Relaxed structures from a DFT study of the aqueous cleavage of the Ge-H bond of GeH3-H by water (helped by NH3); 3 further explicit waters

They can include metastable forms and fragments. Learned potentials proposed many of the starting structures.

The reactants' complex (1 Ge, 15 H, 1 N and 4 O atoms, singlet), relaxed in B3LYP-D4 in a continuum of water:
21
pbc="F F F"
Ge -1.802 -1.29 -0.804
H -2.744 -1.412 0.407
O 0.731 -0.905 1.962
N 1.501 -0.022 -2.382
O 1.742 0.888 0.159
O -1.531 0.544 2.57
O -0.324 2.591 1.006
H -0.563 -2.174 -0.579
H -2.539 -1.759 -2.072
H -1.369 0.174 -0.972
H 0.491 -1.698 1.457
H 1.244 -1.012 -2.383
H 0.75 0.473 -2.869
H 1.687 0.557 -0.801
H 2.337 0.066 -2.964
H 1.142 -0.299 1.295
H 2.662 1.159 0.295
H -0.758 -0.044 2.379
H -2.262 0.151 2.07
H -0.826 1.954 1.559
H 0.428 2.057 0.668

The products' complex (1 Ge, 15 H, 1 N and 4 O atoms, singlet), relaxed in B3LYP-D4 in a continuum of water:
21
pbc="F F F"
Ge -0.422 -2.118 -1.624
H 0.906 1.804 1.449
O -2.237 1.327 2.109
N 2.662 0.001 -0.849
O 0.076 -0.723 -0.564
O -0.544 -0.957 2.133
O -1.57 1.427 -0.549
H -1.922 -2.281 -1.348
H -0.135 -1.735 -3.087
H 0.386 -3.356 -1.198
H 1.321 2.439 1.511
H -0.935 0.664 -0.601
H 2.844 0.877 -0.352
H -3.181 1.115 2.167
H 2.935 0.153 -1.823
H 1.054 -0.463 -0.683
H -1.045 2.209 -0.778
H -0.289 -0.921 1.182
H -1.16 -0.2 2.232
H 3.311 -0.692 -0.468
H -2.056 1.43 1.141
